Computed values

VMnNi6 (P4/mmm) / r2SCAN+rVV10 / noncollinear (NCL) energy gain ΔE vs. the lowest collinear (CL) state: 0.0 meV per magnetic atom / energy lowering due to spin noncollinearity with the structure frozen: 0.0 meV per magnetic atom / stabilisation energy of non-coplanar magnetic order with respect to the lowest-energy planar or collinear order: 0.0 meV per magnetic atom / stabilisation energy of the lowest-energy order found (collinear or non-collinear) with respect to the candidate's own magnetic order: 0.0 meV per magnetic atom / resultant moment per magnetic site with spin orientations relaxed: 5.17 Bohr magnetons / net magnetization μ₀M with unconstrained spin directions: 0.69 T
FeV2O4 (I41/amd) / r²SCAN / noncollinear (NCL) energy gain ΔE vs. the lowest collinear (CL) state: 0.0 meV per magnetic atom / energy lowering due to spin noncollinearity with the structure frozen: 0.0 meV per magnetic atom / stabilisation energy of non-coplanar magnetic order with respect to the lowest-energy planar or collinear order: 0.0 meV per magnetic atom / stabilisation energy of the lowest-energy order found (collinear or non-collinear) with respect to the candidate's own magnetic order: 0.0 meV per magnetic atom / resultant moment per magnetic site with spin orientations relaxed: 0.00 Bohr magnetons / net magnetization μ₀M with unconstrained spin directions: 0.00 T
CsFe(CO<sub>3</sub>)<sub>2</sub> (#148) / r²SCAN / noncollinear (NCL) energy gain ΔE vs. the lowest collinear (CL) state: 3.5 meV per magnetic atom / energy lowering due to spin noncollinearity with the structure frozen: 3.8 meV per magnetic atom / stabilisation energy of non-coplanar magnetic order with respect to the lowest-energy planar or collinear order: 0.0 meV per magnetic atom / stabilisation energy of the lowest-energy order found (collinear or non-collinear) with respect to the candidate's own magnetic order: 3.5 meV per magnetic atom / angle between the nearest non-collinear spins: 120 degrees / resultant moment per magnetic site with spin orientations relaxed: 0.00 Bohr magnetons
manganese(II) oxide (#215) / r2SCAN+U / noncollinear (NCL) energy gain ΔE vs. the lowest collinear (CL) state: 0.0 meV per magnetic atom / energy lowering due to spin noncollinearity with the structure frozen: 0.0 meV per magnetic atom / stabilisation energy of non-coplanar magnetic order with respect to the lowest-energy planar or collinear order: 0.0 meV per magnetic atom / stabilisation energy of the lowest-energy order found (collinear or non-collinear) with respect to the candidate's own magnetic order: 0.0 meV per magnetic atom / resultant moment per magnetic site with spin orientations relaxed: 2.50 Bohr magnetons / net magnetization μ₀M with unconstrained spin directions: 0.87 T